Task: estimate the r2SCAN result for HfZr2TiN4 [P-6m2].
Answer: theoretical band gap 0.00 eV